Computed values

formula & symmetry & functional & DD-r²SCANH direct–fundamental gap difference E$_g$,dir − E$_g$ [eV] \\
\hline
3R-MoSe$_2$ & No. 160 & DD-r2SCANH with spin-orbit coupling & 0.39 \\